Relaxed structures from a DFT study of an O vacancy near the interface of amorphous SiO2 on β-Ga2O3(-201)

They can include metastable forms and reference structures, such as a clean host or a free molecule. Learned potentials proposed many of the starting structures, and made any amorphous part.

A periodic cell (Ga60O155Si33, charge +2), relaxed in r2SCAN:
248
Lattice="10.5862 0 0 0.3246 10.5813 0 0 0 27.0751" pbc="T T T"
Ga 3.977 6.791 0.392
Ga 7.948 0.635 0.508
Ga 10.193 2.915 0.673
Ga 1.668 4.794 0.674
O 5.738 7.174 0.826
O 9.751 1.121 0.882
O 8 9.403 0.862
O 2.271 0.263 0.974
O 1.377 3.036 1.049
O 3.409 5.152 0.994
O 8.845 6.608 1.198
O 10.657 8.959 1.242
Ga 6.323 8.828 1.267
O 2.938 8.009 1.371
O 5.119 10.133 1.401
O 6.904 1.677 1.517
O 4.104 2.411 1.455
O 6.251 4.499 1.468
O 9.017 3.904 1.599
O 0.71 6.051 1.609
Ga 0.021 0.065 2.33
Ga 5.257 1.218 2.332
Ga 2.449 2.101 2.317
Ga 4.521 4.097 2.259
Ga 6.546 6.127 2.311
Ga 8.953 8.427 2.269
Ga 3.484 9.639 2.293
Ga 7.392 3.291 2.368
Ga 1.4 7.566 2.438
Ga 9.64 5.475 2.612
O 7.117 7.997 2.945
O 0.767 1.52 3.245
O 1.631 9.351 3.284
O 9.407 10.041 3.274
O 3.441 0.739 3.389
O 2.943 3.628 3.42
O 5.038 5.717 3.38
O 10.02 7.305 3.442
O 5.736 2.907 3.48
O 7.9 5.301 3.481
O 6.278 0.107 3.633
O 4.462 8.573 3.61
O 8.512 2.282 3.672
O 10.71 4.367 3.713
O 2.259 6.523 3.755
Ga 7.941 0.626 4.17
Ga 10.218 2.668 4.194
Ga 1.834 4.797 4.233
Ga 3.98 6.91 4.223
Ga 6.114 9.046 4.235
Ga 3.382 0.945 5.242
Ga 1.514 9.444 5.191
Ga 5.562 3.086 5.281
Ga 7.749 5.224 5.32
Ga 9.915 7.332 5.303
O 1.013 7.795 5.844
O 3.185 9.855 5.823
O 5.049 1.41 5.867
O 7.25 3.555 5.887
O 9.448 5.654 5.897
O 0.019 0.055 5.976
O 7.842 0.718 6.047
O 2.225 2.142 6.043
O 6.562 6.429 6.021
O 8.699 8.516 5.994
O 10.072 2.816 6.063
O 4.407 4.274 6.062
O 1.651 4.924 6.089
O 3.819 7.055 6.072
O 5.98 9.164 6.063
Ga 2.06 6.685 7.043
Ga 9.364 10.047 7.009
Ga 6.067 0.362 7.106
Ga 0.678 1.561 7.057
Ga 8.279 2.46 7.066
Ga 2.869 3.662 7.073
Ga 10.489 4.548 7.104
Ga 5.035 5.809 7.063
Ga 7.172 7.935 7.094
Ga 4.205 8.811 7.093
O 9.478 1.218 8.066
O 1.083 3.315 8.136
O 3.26 5.43 8.057
O 0.541 6.091 8.14
O 5.415 7.558 8.079
O 2.671 8.188 8.123
O 7.594 9.678 8.071
O 4.835 10.352 8.107
O 6.756 1.869 8.167
O 8.929 3.95 8.169
O 10.392 8.973 8.234
O 1.675 0.5 8.314
O 6.064 4.744 8.318
O 8.228 6.826 8.29
O 3.89 2.632 8.354
Ga 9.92 7.295 8.797
Ga 1.498 9.399 8.838
Ga 3.362 0.954 8.939
Ga 5.579 3.069 8.927
Ga 7.752 5.157 8.896
Ga 9.34 1.336 9.899
Ga 3.127 5.503 9.862
Ga 5.228 7.702 9.933
Ga 7.437 9.81 9.933
Ga 0.915 3.436 10.005
O 6.959 8.092 10.393
O 9.156 10.253 10.417
O 4.778 5.998 10.475
O 0.394 1.777 10.579
O 2.594 3.901 10.58
O 9.828 7.347 10.66
O 4.168 8.95 10.692
O 1.325 9.379 10.685
O 5.998 0.334 10.843
O 3.169 1.157 10.759
O 5.599 3.22 10.791
O 7.616 5.217 10.785
O 10.281 4.576 10.856
O 2.127 6.612 11.013
O 8.313 2.28 11.264
Ga 7.908 7.06 11.616
Ga 10.226 9.179 11.62
Ga 0.324 6.186 11.702
Ga 5.772 4.931 11.755
Ga 2.689 8.464 11.788
Ga 1.501 0.741 11.883
Ga 6.442 1.827 11.941
Ga 3.598 2.768 11.916
Ga 8.76 4.125 11.969
Ga 4.696 10.447 11.973
O 8.634 8.646 12.45
O 10.417 0.159 12.67
O 4.168 4.43 12.715
Ga 2.949 5.761 12.728
O 6.336 6.484 12.674
O 2.95 10.08 12.712
O 4.8 1.593 12.782
Ga 9.151 1.408 12.884
O 1.975 2.325 12.86
O 9.002 5.991 12.898
O 0.741 7.913 12.859
O 1.243 5.176 13.002
O 6.993 3.748 13.101
O 3.636 7.377 13.063
O 5.686 9.36 13.239
O 7.524 0.738 13.379
O 9.716 3.102 13.356
Ga 7.471 9.508 13.536
Ga 0.901 3.507 13.718
Ga 5.351 7.619 13.823
Si 8.479 6.616 14.403
Si 0.675 7.844 14.498
O 7.424 7.86 14.568
Si 6.992 3.953 14.747
O 1.779 6.794 15.038
O 9.848 7.242 15.021
O 7.894 5.265 15.123
O 0.977 9.31 15.127
O 7.614 2.588 15.413
O 1.197 4.039 15.435
O 5.516 4.154 15.405
O 4.891 7.359 15.577
O 9.372 0.401 15.718
Si 1.679 5.477 15.977
O 1.261 1.3 16.053
Si 0.66 10.534 16.104
Si 8.182 1.369 16.283
O 3.218 5.314 16.449
O 3.527 2.803 16.492
Si 4.371 4.193 16.546
O 6.983 0.503 16.953
Si 4.902 8.024 16.994
Si 2.176 2.167 17.095
O 0.619 5.891 17.134
O 3.843 9.296 17.177
O 6.375 8.658 17.377
O 9.006 2.102 17.482
O 0.936 9.969 17.623
O 5.086 4.478 17.999
O 1.309 3.117 18.138
Si 6.793 10.031 18.087
O 2.798 1.116 18.166
O 8.383 4.614 18.211
O 4.441 7.054 18.234
Si 3.904 10.351 18.375
Si 8.552 3.097 18.599
Si 0.294 6.438 18.582
O 9.328 6.913 18.837
O 1.322 7.638 18.926
O 5.428 10.564 18.868
Si 5.117 5.79 18.971
Si 1.195 9.22 19.012
O 6.649 6.305 19.207
O 7.956 9.832 19.187
Si 8.171 5.857 19.277
Si 0.775 3.635 19.556
O 0.532 5.207 19.597
O 2.856 9.701 19.629
O 7.486 2.498 19.673
O 9.817 2.891 19.773
O 10.511 9.61 19.885
O 4.409 5.441 20.394
Si 9 9.787 20.401
O 8.442 5.289 20.762
Si 8.579 2.189 20.853
O 1.507 3.314 20.902
O 8.803 0.668 21.117
O 2.6 1.104 21.261
Si 2.961 10.096 21.381
O 8.551 8.732 21.532
O 1.714 9.109 21.628
Si 4.634 4.802 21.886
Si 2.449 2.569 21.963
O 3.826 3.389 22.041
O 6.218 4.479 21.993
O 8.431 3.073 22.141
Si 7.812 4.593 22.085
O 4.055 9.825 22.539
O 4.157 5.801 23.059
Si 8.844 8.749 23.15
Si 1.237 8.992 23.195
O 10.405 8.289 23.32
O 1.639 2.462 23.354
O 8.383 5.318 23.364
O 8.632 10.281 23.611
O 1.251 10.561 23.57
O 2.473 8.299 23.938
O 7.927 7.758 24.003
Si 3.873 9.147 24.067
O 5.059 8.085 24.151
Si 0.875 1.408 24.325
Si 4.728 6.503 24.437
Si 7.72 6.229 24.523
O 9.885 1.65 24.589
O 6.176 5.844 24.677
Si 8.799 0.46 24.959
O 3.828 10.148 25.364
O 1.638 1.332 25.74
O 3.746 6.439 25.69
O 7.641 1.072 25.846
O 9.808 9.836 25.832
O 8.418 5.86 25.887
O 1.654 9.287 26.24
O 10.52 7.318 26.283
Si 2.606 10.579 26.431
O 10.583 4.69 26.709
Si 10.769 8.852 26.666
Si 9.648 6.083 26.891

A periodic cell (Ga60O155Si33), relaxed in r2SCAN:
248
Lattice="10.5862 0 0 0.3246 10.5813 0 0 0 27.0751" pbc="T T T"
Ga 7.941 0.642 0.446
Ga 3.973 6.806 0.369
Ga 10.186 2.936 0.629
Ga 1.661 4.822 0.657
O 5.726 7.184 0.845
O 9.732 1.148 0.868
O 7.991 9.42 0.873
O 2.257 0.316 0.96
O 1.367 3.064 1.037
O 3.4 5.177 1.013
O 8.851 6.618 1.187
O 10.649 8.974 1.242
Ga 6.317 8.84 1.258
O 4.107 2.43 1.447
O 2.938 8.027 1.369
O 5.114 10.149 1.399
O 6.91 1.679 1.495
O 6.249 4.511 1.472
O 9.021 3.906 1.601
O 0.728 6.05 1.646
Ga 0.008 0.087 2.304
Ga 5.26 1.233 2.316
Ga 2.442 2.11 2.286
Ga 7.394 3.291 2.35
Ga 4.514 4.114 2.256
Ga 6.544 6.14 2.314
Ga 8.954 8.444 2.261
Ga 3.473 9.662 2.272
Ga 1.403 7.584 2.435
Ga 9.646 5.487 2.594
O 7.115 8.012 2.948
O 0.759 1.535 3.233
O 1.63 9.371 3.278
O 9.41 10.056 3.277
O 3.436 0.758 3.378
O 2.936 3.636 3.414
O 5.042 5.726 3.394
O 10.014 7.324 3.439
O 5.736 2.916 3.474
O 7.905 5.324 3.478
O 6.274 0.126 3.631
O 4.457 8.592 3.606
O 8.504 2.296 3.673
O 10.701 4.385 3.724
O 2.262 6.545 3.765
Ga 7.941 0.637 4.168
Ga 10.214 2.682 4.186
Ga 1.831 4.814 4.224
Ga 3.984 6.929 4.223
Ga 6.11 9.063 4.229
Ga 3.377 0.967 5.231
Ga 1.511 9.465 5.184
Ga 5.561 3.104 5.275
Ga 7.749 5.242 5.315
Ga 9.912 7.353 5.298
O 1.012 7.815 5.841
O 3.183 9.875 5.815
O 5.046 1.427 5.86
O 7.25 3.572 5.881
O 9.447 5.675 5.896
O 0.017 0.074 5.979
O 7.84 0.736 6.047
O 2.226 2.162 6.043
O 6.562 6.444 6.024
O 8.697 8.535 5.997
O 10.069 2.831 6.06
O 4.408 4.29 6.066
O 1.654 4.943 6.086
O 3.821 7.073 6.075
O 5.979 9.181 6.06
Ga 2.06 6.702 7.045
Ga 9.361 10.069 7.017
Ga 6.064 0.382 7.107
Ga 0.675 1.582 7.06
Ga 8.277 2.48 7.071
Ga 2.868 3.682 7.081
Ga 10.489 4.568 7.102
Ga 5.035 5.825 7.074
Ga 7.17 7.953 7.097
Ga 4.204 8.831 7.092
O 9.475 1.24 8.076
O 1.082 3.335 8.134
O 3.259 5.45 8.071
O 0.537 6.113 8.133
O 5.416 7.577 8.081
O 2.667 8.213 8.115
O 7.589 9.697 8.075
O 4.831 10.374 8.1
O 6.749 1.892 8.163
O 8.926 3.974 8.16
O 10.394 8.986 8.225
O 1.68 0.517 8.306
O 6.071 4.756 8.318
O 8.228 6.841 8.289
O 3.897 2.646 8.352
Ga 9.918 7.314 8.803
Ga 1.494 9.421 8.838
Ga 3.363 0.972 8.947
Ga 5.579 3.089 8.946
Ga 7.755 5.174 8.912
Ga 9.343 1.353 9.923
Ga 3.129 5.525 9.891
Ga 5.236 7.714 9.942
Ga 7.441 9.826 9.948
Ga 0.918 3.456 10.012
O 6.969 8.103 10.391
O 9.168 10.256 10.4
O 4.796 6.006 10.467
O 0.412 1.788 10.567
O 2.606 3.904 10.567
O 9.826 7.367 10.661
O 4.172 8.975 10.674
O 1.322 9.403 10.678
O 6 0.362 10.84
O 3.173 1.177 10.762
O 5.605 3.242 10.808
O 10.271 4.596 10.836
O 7.619 5.229 10.793
O 2.12 6.648 10.999
O 8.321 2.291 11.274
Ga 7.91 7.079 11.636
Ga 10.228 9.197 11.633
Ga 0.331 6.202 11.694
Ga 5.77 4.946 11.779
Ga 2.69 8.476 11.768
Ga 1.502 0.763 11.892
Ga 3.594 2.791 11.933
Ga 6.456 1.845 11.971
Ga 8.761 4.134 11.985
Ga 4.705 10.462 11.981
O 8.627 8.678 12.448
O 10.414 0.183 12.664
O 4.16 4.459 12.725
O 6.342 6.498 12.669
O 2.954 10.091 12.7
O 4.797 1.609 12.783
Ga 2.94 5.796 12.837
O 1.974 2.342 12.867
O 9.014 6.008 12.896
O 0.747 7.94 12.852
Ga 9.152 1.422 12.963
O 1.25 5.157 12.951
O 3.671 7.406 13.02
O 7.03 3.734 13.137
O 5.702 9.368 13.235
O 7.512 0.75 13.37
O 9.732 3.118 13.35
Ga 7.482 9.521 13.58
Ga 0.907 3.52 13.753
Ga 5.371 7.629 13.838
Si 8.507 6.617 14.422
Si 0.7 7.87 14.502
O 7.437 7.855 14.562
Si 7.059 3.924 14.807
O 1.811 6.782 14.957
O 9.87 7.265 15.012
O 7.941 5.265 15.131
O 0.988 9.328 15.134
O 1.115 4.117 15.434
O 5.57 4.14 15.411
O 7.715 2.59 15.485
O 4.859 7.31 15.544
O 9.411 0.453 15.722
O 1.31 1.294 16.047
Si 1.694 5.511 15.988
Si 0.679 10.555 16.135
O 3.251 5.283 16.347
Si 8.21 1.358 16.418
O 3.55 2.763 16.358
Si 4.384 4.146 16.521
O 6.972 0.388 16.841
Si 4.909 7.937 16.989
Si 2.256 2.138 17.093
O 0.708 6.055 17.133
O 3.843 9.198 17.193
O 6.392 8.555 17.283
O 0.965 9.973 17.633
O 8.941 1.895 17.724
O 5.02 4.383 17.998
Si 6.85 9.912 18.013
O 2.926 1.075 18.111
O 1.479 3.159 18.083
O 4.49 6.951 18.216
O 8.484 4.397 18.332
Si 3.96 10.279 18.371
Si 0.297 6.446 18.627
O 5.497 10.428 18.828
O 9.305 6.785 18.857
Si 8.635 2.896 18.954
Si 5.134 5.678 18.988
O 1.226 7.715 19.033
O 8.063 9.624 19.016
Si 1.162 9.297 19.076
O 6.678 6.113 19.219
Si 8.215 5.651 19.332
Si 0.834 3.615 19.514
O 0.676 5.213 19.558
O 2.893 9.724 19.643
O 7.281 2.529 19.713
O 10.034 2.853 19.779
O 10.546 9.841 19.95
O 4.344 5.393 20.382
Si 8.96 9.848 20.35
O 1.771 3.387 20.773
O 8.487 5.184 20.854
O 8.405 0.672 21.009
Si 7.082 1.714 21.24
O 2.648 1.115 21.319
O 8.654 8.654 21.425
Si 3.016 10.115 21.385
O 1.774 9.11 21.63
Si 4.605 4.854 21.911
Si 2.488 2.614 21.951
O 6.188 4.711 22.023
Si 7.773 4.397 22.095
O 7.994 2.828 22.159
O 3.843 3.44 22.221
O 4.092 9.809 22.558
O 4.105 5.918 23.043
Si 8.878 8.658 23.031
Si 1.26 8.988 23.175
O 1.562 2.487 23.292
O 10.447 8.249 23.308
O 8.381 5.061 23.432
O 8.629 10.16 23.587
O 1.233 10.551 23.577
O 7.958 7.611 23.818
O 2.487 8.332 23.974
Si 3.887 9.184 24.084
Si 0.82 1.427 24.259
O 5.069 8.128 24.269
Si 7.716 6.123 24.428
Si 4.721 6.529 24.43
O 9.829 1.619 24.564
O 6.155 5.841 24.671
Si 8.758 0.41 24.889
O 3.811 10.214 25.37
O 1.575 1.374 25.704
O 3.736 6.415 25.693
O 7.59 1.012 25.789
O 8.385 5.921 25.861
O 9.777 9.84 25.852
O 10.544 7.325 26.298
O 1.647 9.324 26.261
Si 2.248 0.06 26.4
O 10.562 4.718 26.708
Si 10.762 8.871 26.655
Si 9.612 6.109 26.847

A periodic cell (Ga60O155Si33, charge +2), relaxed in HSE06:
248
Lattice="10.5862 0 0 0.3246 10.5813 0 0 0 27.0751" pbc="T T T"
Ga 3.971 6.792 0.392
Ga 7.938 0.641 0.495
Ga 10.18 2.925 0.687
Ga 1.655 4.797 0.678
O 5.724 7.18 0.84
O 9.732 1.135 0.883
O 7.989 9.414 0.863
O 2.281 0.26 0.96
O 3.394 5.157 0.986
O 1.363 3.041 1.053
O 8.847 6.622 1.194
O 10.651 8.974 1.238
Ga 6.318 8.831 1.266
O 2.931 8.011 1.371
O 5.116 10.134 1.413
O 6.891 1.681 1.504
O 4.091 2.417 1.464
O 6.236 4.508 1.479
O 9.003 3.915 1.604
O 0.698 6.059 1.607
Ga 10.585 0.072 2.332
Ga 5.247 1.224 2.324
Ga 2.438 2.112 2.322
Ga 4.507 4.103 2.257
Ga 6.525 6.134 2.322
Ga 8.943 8.435 2.266
Ga 3.474 9.645 2.286
Ga 7.376 3.291 2.356
Ga 1.393 7.572 2.433
Ga 9.624 5.487 2.612
O 7.103 8.012 2.942
O 0.746 1.529 3.236
O 1.615 9.357 3.282
O 9.389 10.048 3.269
O 3.421 0.746 3.388
O 2.924 3.643 3.412
O 5.017 5.727 3.378
O 10.005 7.315 3.44
O 5.726 2.913 3.477
O 7.888 5.327 3.483
O 6.266 0.119 3.632
O 4.449 8.579 3.609
O 8.499 2.285 3.664
O 10.696 4.375 3.709
O 2.247 6.528 3.751
Ga 7.929 0.634 4.168
Ga 10.201 2.678 4.188
Ga 1.817 4.807 4.23
Ga 3.964 6.919 4.22
Ga 6.096 9.061 4.227
Ga 3.377 0.944 5.241
Ga 1.511 9.443 5.189
Ga 5.56 3.084 5.278
Ga 7.745 5.226 5.321
Ga 9.91 7.334 5.301
O 1.008 7.795 5.835
O 3.181 9.855 5.815
O 5.045 1.409 5.858
O 7.248 3.555 5.876
O 9.445 5.655 5.888
O 0.021 0.05 5.985
O 7.843 0.717 6.043
O 6.562 6.423 6.034
O 8.701 8.512 6.006
O 2.227 2.137 6.053
O 10.07 2.813 6.057
O 4.41 4.267 6.071
O 1.649 4.922 6.085
O 3.815 7.053 6.069
O 5.979 9.162 6.056
Ga 2.054 6.687 7.039
Ga 9.361 10.048 7.007
Ga 6.06 0.363 7.103
Ga 0.673 1.562 7.054
Ga 8.273 2.463 7.063
Ga 2.865 3.663 7.069
Ga 10.484 4.551 7.1
Ga 5.031 5.809 7.061
Ga 7.168 7.937 7.091
Ga 4.2 8.814 7.09
O 9.469 1.225 8.067
O 6.743 1.877 8.148
O 1.073 3.32 8.134
O 3.252 5.433 8.056
O 0.531 6.099 8.123
O 5.407 7.564 8.076
O 2.661 8.196 8.107
O 7.583 9.683 8.069
O 4.821 10.362 8.093
O 8.918 3.961 8.152
O 10.387 8.974 8.236
O 1.666 0.501 8.318
O 6.06 4.747 8.32
O 8.224 6.829 8.292
O 3.885 2.636 8.357
Ga 9.916 7.297 8.794
Ga 1.492 9.399 8.834
Ga 3.353 0.96 8.934
Ga 5.575 3.072 8.92
Ga 7.747 5.162 8.892
Ga 9.35 1.323 9.9
Ga 3.133 5.493 9.86
Ga 5.233 7.697 9.93
Ga 7.443 9.799 9.932
Ga 0.916 3.432 10.002
O 6.962 8.085 10.389
O 9.159 10.245 10.412
O 4.779 5.996 10.471
O 0.399 1.775 10.575
O 2.593 3.897 10.576
O 9.835 7.336 10.658
O 4.176 8.941 10.696
O 1.326 9.356 10.68
O 6.006 0.324 10.842
O 3.167 1.158 10.756
O 5.617 3.218 10.783
O 7.623 5.213 10.782
O 10.288 4.57 10.861
O 2.135 6.6 11.014
O 8.319 2.272 11.261
Ga 7.907 7.053 11.616
Ga 10.23 9.171 11.617
Ga 5.775 4.926 11.749
Ga 0.33 6.181 11.698
Ga 2.695 8.463 11.783
Ga 1.503 0.747 11.889
Ga 6.445 1.82 11.928
Ga 3.593 2.763 11.919
Ga 8.763 4.121 11.965
Ga 4.7 10.444 11.968
O 8.634 8.639 12.436
O 10.416 0.16 12.651
O 4.168 4.429 12.696
Ga 2.951 5.759 12.716
O 6.333 6.48 12.668
O 2.953 10.08 12.698
O 4.803 1.589 12.764
Ga 9.15 1.407 12.876
O 1.972 2.33 12.863
O 8.995 5.984 12.896
O 0.736 7.907 12.864
O 1.25 5.176 13.001
O 6.997 3.74 13.103
O 3.633 7.372 13.059
O 5.691 9.354 13.231
O 9.722 3.096 13.345
O 7.532 0.725 13.369
Ga 7.473 9.499 13.523
Ga 0.899 3.514 13.723
Ga 5.347 7.62 13.814
Si 8.476 6.606 14.397
Si 0.666 7.835 14.5
O 7.433 7.856 14.555
Si 6.999 3.937 14.746
O 1.774 6.794 15.042
O 9.845 7.221 15.02
O 7.887 5.257 15.118
O 0.958 9.301 15.133
O 7.63 2.574 15.407
O 1.184 4.051 15.44
O 5.527 4.123 15.418
O 4.903 7.382 15.573
O 9.382 0.394 15.759
Si 1.687 5.479 15.98
O 1.27 1.278 16.082
Si 0.667 10.514 16.128
Si 8.188 1.367 16.297
O 3.234 5.307 16.417
O 3.52 2.801 16.507
Si 4.375 4.183 16.548
O 6.987 0.505 16.963
Si 4.917 8.028 16.994
Si 2.183 2.149 17.118
O 0.662 5.904 17.163
O 3.863 9.297 17.19
O 6.387 8.659 17.378
O 8.995 2.115 17.492
O 0.966 9.931 17.633
O 5.079 4.478 18.002
Si 6.804 10.027 18.092
O 2.823 1.111 18.184
O 1.31 3.093 18.155
O 8.389 4.618 18.221
O 4.456 7.05 18.225
Si 3.922 10.344 18.391
Si 8.548 3.104 18.61
Si 0.31 6.43 18.609
O 9.343 6.902 18.852
O 5.445 10.553 18.882
Si 5.126 5.791 18.968
O 1.32 7.633 18.987
Si 1.211 9.215 19.04
O 6.658 6.303 19.2
O 7.971 9.822 19.183
Si 8.178 5.856 19.286
Si 0.771 3.618 19.565
O 0.538 5.188 19.609
O 2.873 9.7 19.642
O 7.48 2.511 19.68
O 9.808 2.888 19.78
O 10.525 9.647 19.889
O 4.428 5.448 20.396
Si 9.01 9.793 20.399
O 8.433 5.289 20.771
Si 8.569 2.192 20.857
O 1.497 3.286 20.908
O 8.781 0.672 21.115
O 2.631 1.103 21.278
Si 2.978 10.098 21.39
O 8.572 8.732 21.526
O 1.728 9.113 21.626
Si 4.641 4.808 21.887
Si 2.458 2.569 21.968
O 3.822 3.404 22.036
O 6.219 4.472 22.002
O 8.428 3.071 22.146
Si 7.81 4.588 22.093
O 4.071 9.816 22.54
O 4.172 5.806 23.059
Si 8.858 8.747 23.143
Si 1.252 8.993 23.192
O 10.419 8.297 23.316
O 1.65 2.463 23.358
O 8.387 5.306 23.37
O 8.64 10.274 23.609
O 1.277 10.562 23.563
O 2.484 8.298 23.933
O 7.941 7.75 23.982
Si 3.883 9.144 24.067
O 5.068 8.085 24.154
Si 0.888 1.405 24.321
Si 4.74 6.504 24.438
Si 7.732 6.23 24.52
O 9.899 1.634 24.581
O 6.189 5.85 24.678
Si 8.806 0.456 24.953
O 3.834 10.141 25.363
O 1.655 1.332 25.731
O 3.763 6.441 25.688
O 7.648 1.076 25.831
O 9.802 9.836 25.836
O 8.432 5.88 25.884
O 1.649 9.297 26.23
O 10.532 7.325 26.291
Si 2.612 10.578 26.424
O 10.576 4.696 26.717
Si 10.769 8.861 26.668
Si 9.656 6.094 26.898
